Q: What does r2SCAN+rVV10 give for 2L As (remark: this method failed a lab check: normal stiffness)?
A: The interfacial normal stiffness is 24.8 GPa/nm.

Task: estimate the r2SCAN+rVV10 result for bilayer Nb3SBr7 (remark: this method failed a lab check: normal stiffness).
Answer: interfacial normal stiffness 54.1 GPa/nm

Task: estimate the r2SCAN+rVV10 result for two-layer MgPSe3.
Answer: interfacial normal stiffness 43.1 GPa/nm, shear stiffness K_s 13.2 GPa/nm and interlayer gap d_gap (nucleus to nucleus) 3.336 Å

Q: What does r2SCAN+rVV10 give for two-layer MoS2?
A: The interfacial normal stiffness is 74.6 GPa/nm, the shear stiffness K_s is 24.4 GPa/nm and the interlayer gap d_gap (nucleus to nucleus) is 3.122 Å.

Task: estimate the r2SCAN+rVV10 result for two-layer SnS (remark: this method failed a lab check: normal stiffness).
Answer: interfacial normal stiffness 86.8 GPa/nm

Q: What does r2SCAN+rVV10 give for two-layer GeS (remark: this method failed a lab check: normal stiffness)?
A: The interfacial normal stiffness is 81.6 GPa/nm.